DFT results

amorphous In-Zn-O with In:Zn = 5:1, In atom (bonded to 5 O; 3.01 Å from the defect) at interstitial H (charge +1; as a hydroxyl; nearest metals Zn at 2.5 Å, In at 2.6 Å, In at 2.6 Å, In at 3.0 Å and Zn at 3.2 Å) by LAK on r2SCAN geometries (remark: such values missed their lab check, which had only other elements; a learned potential made the glass) -> ¹¹⁵In C_Q -79 MHz
amorphous In-Ga oxide (In:Ga = 2:1), In atom (bonded to 5 O and 1 H; to 6 O without the defect; 1.92 Å from the defect) at an O vacancy holding one H (charge -1; as H on metal; the missing O was bonded to 2 In and 1 Ga; nearest metals In at 1.9 Å, In at 2.0 Å, Ga at 2.8 Å, In at 3.4 Å and In at 3.4 Å) by r2SCAN meta-GGA (remark: such values missed their lab check, which had only other elements; a learned potential made the glass; it may ionize in a larger cell; metals trap two of the electrons, and in HSE06 such forms are almost never as stable as charge +1; includes a lasting rearrangement of the glass) -> ¹¹⁵In C_Q -176 MHz, EFG tensor asymmetry 0.83
amorphous indium gallium zinc oxide with an atomic ratio of In:Ga:Zn = 10:1:1, In atom (bonded to 5 O at 2.09 to 2.26 Å), defect-free, quenched sample 7 by r2SCAN meta-GGA (remark: such values missed their lab check, which had only other elements; a learned potential made the glass) -> ¹¹⁵In C_Q 199 MHz, EFG tensor asymmetry 0.83
amorphous indium gallium zinc oxide with an atomic ratio of In:Ga:Zn = 3:2:1, In atom (bonded to 6 O; 2.65 Å from the defect) at interstitial H (charge +1; as a hydroxyl; nearest metals Ga at 2.4 Å, Ga at 2.6 Å, Ga at 2.6 Å, In at 2.6 Å and In at 2.9 Å) by LAK on r2SCAN geometries (remark: such values missed their lab check, which had only other elements; a learned potential made the glass) -> ¹¹⁵In C_Q 200 MHz
amorphous In-Ga-Zn oxide (In:Ga:Zn = 1:2:1), In atom (bonded to 6 O; 2.25 Å from the defect) at an O vacancy with one H 3.9 Å away (charge -1; as H on metal; the missing O was bonded to 1 In, 2 Ga and 1 Zn; the metals nearest to the vacant site are Ga at 1.8 Å, In at 2.0 Å, In at 2.2 Å, Zn at 2.5 Å and In at 3.2 Å) by LAK on r2SCAN geometries (remark: such values missed their lab check, which had only other elements; a learned potential made the glass; the structure isn't a minimum in HSE06; metals trap two of the electrons, and in HSE06 such forms are almost never as stable as charge +1) -> ¹¹⁵In C_Q -131 MHz
amorphous In-Ga-Zn oxide (In:Ga:Zn = 1:4:1), In atom (bonded to 5 O and 1 H; to 6 O without the defect; 1.87 Å from the defect) at interstitial H (charge -1; as H on metal; nearest metals Zn at 1.8 Å, In at 1.9 Å, Ga at 2.9 Å, Zn at 2.9 Å and In at 3.1 Å) by r2SCAN meta-GGA (remark: such values missed their lab check, which had only other elements; a learned potential made the glass; usually not the lowest form at this charge) -> ¹¹⁵In C_Q -203 MHz, EFG tensor asymmetry 0.76
amorphous-phase In2O3, In atom (bonded to 5 O; 3.72 Å from the defect) at interstitial H (charge +1; as a hydroxyl; nearest metals In at 2.5 Å, In at 2.6 Å, In at 2.7 Å, In at 2.8 Å and In at 2.9 Å) by LAK on r2SCAN geometries (remark: such values missed their lab check, which had only other elements; a learned potential made the glass) -> ¹¹⁵In C_Q 219 MHz
amorphous In-Zn oxide (In:Zn = 2:1), In atom (bonded to 5 O at 2.08 to 2.20 Å), defect-free, quenched sample 8 by HSE06 on r2SCAN geometries (remark: such values missed their lab check, which had only other elements; a learned potential made the glass) -> ¹¹⁵In C_Q 135 MHz
amorphous In-Ga-O with In:Ga = 3:1, In atom (bonded to 6 O; 3.50 Å from the defect) at an O vacancy holding two H (charge +2; as one H on metal and a hydroxyl; the missing O was bonded to 2 In and 2 Ga; nearest metals Ga at 1.8 Å, In at 2.4 Å, Ga at 2.4 Å, In at 2.4 Å and Ga at 3.4 Å) by HSE06 on r2SCAN geometries (remark: such values missed their lab check, which had only other elements; a learned potential made the glass) -> ¹¹⁵In C_Q 106 MHz
amorphous indium gallium zinc oxide with an atomic ratio of In:Ga:Zn = 4:1:1, In atom (bonded to 5 O; 3.10 Å from the defect) at interstitial H (charge -1; as a hydroxyl; nearest metals Zn at 2.4 Å, In at 2.7 Å, In at 3.1 Å, Ga at 3.1 Å and Ga at 3.2 Å) by HSE06 on r2SCAN geometries (remark: such values missed their lab check, which had only other elements; a learned potential made the glass; it may ionize in a larger cell; metals trap two of the electrons, and in HSE06 such forms are almost never as stable as charge +1; includes a lasting rearrangement of the glass) -> ¹¹⁵In C_Q -90 MHz
amorphous indium gallium zinc oxide with an atomic ratio of In:Ga:Zn = 3:1:1, In atom (bonded to 4 O; to 6 O without the defect; 2.28 Å from the defect) at an O vacancy holding one H (charge +1; as H on metal; the missing O was bonded to 2 In, 1 Ga and 1 Zn; nearest metals Ga at 1.7 Å, In at 2.2 Å, In at 2.3 Å, Zn at 2.7 Å and Ga at 3.2 Å) by r2SCAN meta-GGA (remark: such values missed their lab check, which had only other elements; a learned potential made the glass; includes a lasting rearrangement of the glass; the sign means little, as η is near 1) -> ¹¹⁵In C_Q 281 MHz, EFG tensor asymmetry 0.90
amorphous In-Ga-O with In:Ga = 1:1, In atom (bonded to 5 O; 2.80 Å from the defect) at interstitial H (charge +1; as a hydroxyl; nearest metals Ga at 2.4 Å, Ga at 2.4 Å, In at 2.8 Å, In at 2.9 Å and Ga at 3.0 Å) by LAK on r2SCAN geometries (remark: such values missed their lab check, which had only other elements; a learned potential made the glass; includes a lasting rearrangement of the glass) -> ¹¹⁵In C_Q 126 MHz
amorphous indium gallium zinc oxide with an atomic ratio of In:Ga:Zn = 3:1:2, In atom (bonded to 6 O; 3.84 Å from the defect) at an O vacancy with one H 4.0 Å away (charge -1; as H on metal; the missing O was bonded to 2 In and 2 Zn; the metals nearest to the vacant site are In at 1.3 Å, In at 1.7 Å, In at 2.8 Å, Zn at 3.8 Å and Ga at 3.8 Å) by LAK on r2SCAN geometries (remark: such values missed their lab check, which had only other elements; a learned potential made the glass; metals trap two of the electrons, and in HSE06 such forms are almost never as stable as charge +1) -> ¹¹⁵In C_Q -160 MHz
amorphous In-Zn oxide (In:Zn = 1:2), In atom (bonded to 5 O; to 4 O without the defect; 3.26 Å from the defect) at an O vacancy (charge +2; the missing O was bonded to 1 In and 3 Zn; nearest metals Zn at 1.8 Å, In at 2.5 Å, Zn at 2.5 Å, Zn at 2.6 Å and In at 3.3 Å) by LAK on r2SCAN geometries (remark: such values missed their lab check, which had only other elements; a learned potential made the glass; includes a lasting rearrangement of the glass) -> ¹¹⁵In C_Q -217 MHz
amorphous indium gallium zinc oxide with an atomic ratio of In:Ga:Zn = 2:3:1, In atom (bonded to 4 O and 1 H; to 4 O without the defect; 2.02 Å from the defect) at interstitial H (charge -1; as H on metal; nearest metals In at 2.0 Å, In at 2.0 Å, Ga at 2.6 Å, Zn at 3.2 Å and In at 3.3 Å) by r2SCAN meta-GGA (remark: such values missed their lab check, which had only other elements; a learned potential made the glass; usually not the lowest form at this charge) -> ¹¹⁵In C_Q -270 MHz, EFG tensor asymmetry 0.45
amorphous In-Ga-Zn oxide (In:Ga:Zn = 2:1:3), In atom (with a share of the trapped electrons; neighbours O at 2.07, 2.21, 2.27 and 2.46 Å; nearest metal Zn at 2.55 Å; 1.76 Å from the defect) at an O vacancy (charge 0; the missing O was bonded to 1 In and 2 Zn; nearest metals Zn at 1.2 Å, In at 1.8 Å, Zn at 2.5 Å, Zn at 3.3 Å and Zn at 3.3 Å) by LAK on r2SCAN geometries (remark: such values missed their lab check, which had only other elements; a learned potential made the glass; the sign means little, as η is near 1) -> ¹¹⁵In C_Q 390 MHz, EFG tensor asymmetry 0.92
amorphous In-Ga oxide (In:Ga = 1:2), In atom (bonded to 6 O; 2.46 Å from the defect) at an O vacancy holding two H (charge +2; as one H on metal and a hydroxyl; the missing O was bonded to 2 Ga; nearest metals Ga at 1.8 Å, Ga at 2.0 Å, Ga at 2.7 Å, In at 3.3 Å and In at 3.5 Å) by HSE06 on r2SCAN geometries (remark: such values missed their lab check, which had only other elements; a learned potential made the glass) -> ¹¹⁵In C_Q 191 MHz
amorphous indium gallium zinc oxide with an atomic ratio of In:Ga:Zn = 2:1:2, In atom (bonded to 6 O; 3.70 Å from the defect) at an O vacancy with one H 2.9 Å away (charge -1; as H on metal; the missing O was bonded to 2 Ga and 1 Zn; the metals nearest to the vacant site are In at 2.1 Å, In at 2.1 Å, Zn at 2.2 Å, Zn at 3.3 Å and Ga at 3.4 Å) by r2SCAN meta-GGA (remark: such values missed their lab check, which had only other elements; a learned potential made the glass; it may ionize in a larger cell; metals trap two of the electrons, and in HSE06 such forms are almost never as stable as charge +1; includes a lasting rearrangement of the glass) -> ¹¹⁵In C_Q -188 MHz, EFG tensor asymmetry 0.47